{"compound": "K3PdF5", "space_group": "P4/mbm", "method": "HSE", "calculated VBM–CBM gap [eV]": 4.70}
{"compound": "InGaS2", "space_group": "R3m", "method": "r²SCAN", "calculated VBM–CBM gap [eV]": 1.59}
{"compound": "LaPd5", "space_group": "P6/mmm", "method": "r²SCAN", "calculated VBM–CBM gap [eV]": 0.00}
{"compound": "NiCuZn", "space_group": "I4mm", "method": "GGA-PBEsol", "calculated VBM–CBM gap [eV]": 0.00}
{"compound": "LiSbS2", "space_group": "P2_1/m", "method": "r2SCAN+rVV10", "calculated VBM–CBM gap [eV]": 1.31}
{"compound": "neodymium oxytungstate", "space_group": "P2_12_12_1", "method": "HSE", "remark": "4f levels left out", "calculated VBM–CBM gap [eV]": 4.89}
{"compound": "Tl3(OH)2Cl", "space_group": "C2/m", "system": "start: r²SCAN", "method": "GW (G₀W₀@r2SCAN)", "calculated VBM–CBM gap [eV]": 2.47}
{"compound": "Te2ICl", "space_group": "C2/m", "method": "HSE06+D3", "calculated VBM–CBM gap [eV]": 1.31}